Computed values

Within HSE12s, CuSnAsTe (R3m) is found to have a N(E) within ~0.2 eV of EF of 0.086 states/eV per atom.

Within optB88-vdW, Ag4CuGaAs (P4/mmm) is found to have a N(E) within ~0.2 eV of EF of 0.342 states/eV per atom.

In₄BiSb₂Se (I4̄2m) (-1% biaxial strain parallel to (100)) was studied in DFT-PBEsol, where its cell volume per atom equals 35.0 A^3/atom.

Within DFT-r2SCAN, Ge₂Sn₄Se₅Te (P3m1) (-0.5% biaxial strain parallel to (112̄0)) is found to have a strain-induced change in total energy of 0.281 meV/atom and a half-trace of the in-plane stress tensor (compression negative) of -0.332 GPa.

Within DFT-PBEsol, HfGe (Pnma) is found to have a softest optical mode frequency at q = 0 (negative if unstable) of 79.68 1/cm.

Within DFT-PBEsol, ordered Cs₁.₅Rb₀.₅Te (P4̄m2) is found to have a B0 of 12 GPa.

Within HISS, HfPdGe₂ (P4/mmm) is found to have a softest optical mode frequency at q = 0 (negative if unstable) of 55.81 1/cm.

ordered Hg₀.₈Zn₀.₂S₀.₆Se₀.₄ (R3m) (keeping the Cd₄ZnS₃Se₂ lattice) was studied in HSEsol, where its computed minimum vertical band gap equals 0.270 eV.

Lu₃C (Immm) was studied in HISS, where its B0 equals 65 GPa.

Ca₃InAsO₃ (P6₃/mmc) was studied in DFT (LDA), where its cell volume per atom equals 21.5 A^3/atom.

TiIrP (F4̄3m) (2 GPa) was studied in DFT-HSE06, where its computed minimum vertical band gap equals 2.350 eV.

Ru₂PtAl₃ (P2/m) was studied in DFT-r2SCAN, where its N(E) within ~0.4 eV of EF equals 0.309 states/eV per atom.